Computed values

[r2SCAN+rVV10] ZrSnTe (space group #129): cell volume per atom = 24.3 Å³/atom